DFT results

the reaction HCOOH* → HCOO* + H* on Rh(111) precovered with 1.9 (Cp) per nm², 1.57 nm² cell; harmonic transition-state theory on rev-vdW-DF2 (remark: this method missed its lab check on clean surfaces' barriers); log10 of the reverse rate constant in s⁻¹ at 300 °C, per site at unit coverages 5.6
loss of one Cl from adsorbed cyclopentadienyltitanium trichloride to AlI₃* producing CpTiCl2* and AlClI₃* on Al-terminated γ-TiAl(110); harmonic transition-state theory on rev-vdW-DF2 (remark: this method missed its lab check on barriers; a bond is so stretched that an adsorbate may be little more than its pieces; the surface itself rearranges; the program warned about an electronic state; close to its periodic image, so may depend on the cell's size; only an estimate, as no saddle converged; a reactant or product has no intact minimum; further bonds break past the saddle); log10 of the reverse rate constant in s⁻¹ at 300 °C, per site at unit coverages 7.5
elementary step AlFI₂* → AlFI* + I* at the Al/Co-terminated (110) surface of CoAl; harmonic transition-state theory on r²SCAN+rVV10//rev-vdW-DF2 (remark: the same calculation in rev-vdW-DF2 missed its lab check on barriers; a bond is so stretched that an adsorbate may be little more than its pieces; the slab's lower magnetic state isn't used); log10 of the reverse rate constant in s⁻¹ at 300 °C, per site at unit coverages 5.8
adsorbed HI + adsorbed F → adsorbed HF + adsorbed I over Ru(0001); harmonic transition-state theory on rev-vdW-DF2 (remark: this method missed its lab check on barriers); log10 of the reverse rate constant in s⁻¹ at 300 °C, per site at unit coverages -0.7